First-principles data

Q: What does DFT (PBEsol) give for the (100) surface plane of Mn2CoAl2B2 (Cmmm) (4.3 Å film)?
A: The DOS within ~0.2 eV of E_F is 0.779 states/eV per atom, the spin polarisation of the electronic states near the Fermi level is -23.88 % and the largest atomic spin magnetic moment is 2.265 μB.

Task: estimate the DFT (r2SCAN) result for the (101) surface plane of BaCaGa (P4/nmm) (12.9 Å film).
Answer: DOS within ~0.2 eV of E_F 1.589 states/eV per atom